Formula & Symmetry & Theory & Result \\
\hline
Sr2Co2O5 & Cm & r2SCAN+U & number of electrons in occupied 3d states per Co atom 6.9; occupied Co 3d band center relative to the valence band maximum -4.28 eV; number of electrons in occupied 2p states per O atom 5.2; occupied O 2p band center relative to the valence band maximum -2.36 eV \\
Ba3Fe2Ga2Al2O12 & P2_1 & r2SCAN+U & energy above the ground-state hull 32 meV atom⁻¹; density ρ 4.59 g/cm3 \\
Mg4ZnTa3N8 & R-3m & DFT-r2SCAN & unscreened Drude plasma frequency ħω_p 3.25 eV; minimum Drude plasma frequency over polarization directions 2.58 eV; lowest plasmon excitation energy 1.22 eV; above-plasmon transparency window width 0.28 eV; solar-weighted absorptance of an optically thick sample 70 %; visible light transmittance of a 10 nm film 75 % \\
NaLuCl4 & Pbcn & r2SCAN+rVV10 & average partial charge on sodium by Bader partitioning 0.89 e; average partial charge on lutetium by Bader partitioning 2.13 e; average partial charge on chlorine by Bader partitioning -0.76 e \\
ScZr4N4 & I4/m & DFT-r2SCAN & DOS(E_F) 0.37 per eV per atom \\
Fr2LiGaF6 & P-3m1 & DFT-r2SCAN & cell volume per atom 18 Å3/atom \\
Ba2InSb2 & Cmc2_1 & r2SCAN+rVV10 & barycentre of the filled part of the Sb 5s band referenced to the Fermi energy -9.24 eV; number of electrons in occupied 5p states per Sb atom 4.3; barycentre of the filled part of the Sb 5p band referenced to the Fermi energy -2.27 eV \\
Mg2NiRh2PdZn2 & P-4m2 & DFT-r2SCAN & hyperbolic spectral bandwidth Δ(ħω) 0.00 eV; mean ε2 over 800–2500 nm (interband only, no Drude term) 24 \\
La2PdSe3 & Pnma & r2SCAN+rVV10 & average partial charge on lanthanum by Bader partitioning 1.79 e; average partial charge on palladium by Bader partitioning -0.24 e; average partial charge on selenium by Bader partitioning -1.11 e \\
La3AgGa2 & P4/mmm & DFT-r2SCAN & unscreened Drude plasma frequency ħω_p 3.35 eV; minimum Drude plasma frequency over polarization directions 3.05 eV; lowest plasmon excitation energy 11.11 eV; localised surface plasmon Q factor (−ε_1/ε_2) for 633 nm light 0.30; solar-weighted absorptance of an optically thick sample 38 %; visible light transmittance of a 10 nm film 23 % \\
RbKPaO4 & I4mm & DFT-r2SCAN & formation energy -2.7 eV atom⁻¹ \\
C9H14Br2N4 & P2_1/m & r2SCAN+rVV10 & effective mass of electrons 5.40 mₑ \\
Co3Ga & Pmmn & DFT-r2SCAN & mean Bader basin volume V_Bader of Co 11.2 Å3; mean Bader basin volume V_Bader of Ga 11.7 Å3 \\
CaUTaO6 & P-31c & r2SCAN+U & d_NN(Ta–O) 1.99 Å; d_NN(U–O) 2.15 Å; d_NN(Ca–O) 2.42 Å \\
K2FeP2O7 & P-42_1m & r2SCAN+U & mean Bader basin volume V_Bader of K 19.4 Å3; mean Bader basin volume V_Bader of Fe 13.0 Å3; mean Bader basin volume V_Bader of P 3.0 Å3; mean Bader basin volume V_Bader of O 17.1 Å3 \\
La2RhAuZn & P2_1/m & DFT-r2SCAN & V_zz(Rh) -16.8 ×10²¹ V/m²; quadrupole asymmetry parameter for rhodium 0.40; V_zz(Zn) -5.42 ×10²¹ V/m²; quadrupole asymmetry parameter for zinc 0.20; magnitude of C_Q(Zn) 16.0 MHz; highest Zn NQR frequency 4.76 MHz \\